Computed values

Task: estimate the DFT (r2SCAN) result for Ba2Na2O (space group P6_3/mmc).
Answer: volume 41.6 Å³ per atom

Task: estimate the DFT (r2SCAN) result for CoNi6Cu (space group Fm-3m).
Answer: volume 10.6 Å³ per atom

Task: estimate the DFT (r2SCAN) result for Ru2SeS3 (space group P21).
Answer: volume 15.6 Å³ per atom

Task: estimate the DFT (r2SCAN) result for Ba5In2Se8 (space group Fmm2).
Answer: volume 34.9 Å³ per atom

Q: What does DFT (r2SCAN) give for Zr5Hf3Ba8O24 (space group Pm-3m)?
A: The volume is 14.8 Å³ per atom.

Q: What does DFT (r2SCAN) give for Al4BeS7 (space group C2)?
A: The volume is 20.2 Å³ per atom.

Task: estimate the DFT (r2SCAN) result for Sr6K13O6 (space group P4/mmm).
Answer: volume 48.2 Å³ per atom

Task: estimate the DFT (PBEsol) result for CdAu6Y2 (space group I4/mmm).
Answer: volume 19.5 Å³ per atom

Q: What does r²SCAN+rVV10 give for InZnCsTe3 (space group C2/c)?
A: The volume is 37.6 Å³ per atom.

Q: What does hybrid DFT (HSE06) give for Ti3HgO7 (space group Cc)?
A: The volume is 11.2 Å³ per atom.

Q: What does r²SCAN+rVV10 give for Al6PbP6Te2S24 (space group P1)?
A: The volume is 25.6 Å³ per atom.

Task: estimate the hybrid DFT (HSE06) result for Ba6Cu3Sn3SbTe16 (space group R3c).
Answer: volume 37.2 Å³ per atom

Q: What does rev-vdW-DF2 give for Hg3S2O7 (space group C2)?
A: The volume is 17.3 Å³ per atom.

Task: estimate the r²SCAN+rVV10 result for BiIn2Te (space group P4/mmm).
Answer: volume 29.8 Å³ per atom

Q: What does DFT (r2SCAN) give for NbTi4CN4 (space group P6_3/mmc)?
A: The volume is 9.8 Å³ per atom.

Task: estimate the DFT (r2SCAN) result for Sr2Al2TiGeO12B2 (space group P-3).
Answer: volume 11.7 Å³ per atom

Q: What does hybrid DFT (HSE06) give for 2H-NbLiSe2?
A: The volume is 17.9 Å³ per atom.

Task: estimate the r²SCAN+rVV10 result for ZrCs3TeI5 (space group Cmmm).
Answer: volume 47.2 Å³ per atom

Q: What does r²SCAN+U give for SnTiO4 (space group Pmma)?
A: The volume is 12.6 Å³ per atom.

Q: What does DFT (r2SCAN) give for Zn3CuNi5 (space group I4mm)?
A: The volume is 11.3 Å³ per atom.

Q: What does DFT (r2SCAN) give for AlLa3O5 (space group P4/mmm)?
A: The volume is 13.8 Å³ per atom.

Q: What does DFT (r2SCAN) give for ScSrGe (space group P4/nmm)?
A: The volume is 27.5 Å³ per atom.

Q: What does DFT (r2SCAN) give for IrRu3Sn6LaTe6 (space group R-3)?
A: The volume is 24.6 Å³ per atom.

Q: What does r²SCANh give for Li2HfC3N6 (space group R-3c)?
A: The volume is 11.4 Å³ per atom.